Calculated properties

BaIn2Ge2 (P-3m1) by DFT-r2SCAN → bulk modulus 46 GPa
MgBe2Se3 (Cc, no. 9) by r2SCAN+rVV10 → bulk modulus 69 GPa
TbY2Pd (Pnma, no. 62) by DFT-r2SCAN → bulk modulus 54 GPa
ZrSnSe4 (P2/m, no. 10) by r2SCAN+rVV10 → bulk modulus 33 GPa